1. Pd6SiSb2 [P-62m], (10-10) surface, 12.1 Å film: GGA-PBEsol surface energy 0.97 J m⁻²